DFT results

Task: estimate the GGA-PBEsol result for MgCd3S2Se2 (Pm, No. 6).
Answer: electron effective mass 0.12 m_0

Task: estimate the HSE06+D3(BJ) result for BiSbS2Te (P2/m, No. 10).
Answer: electron effective mass 0.18 m_0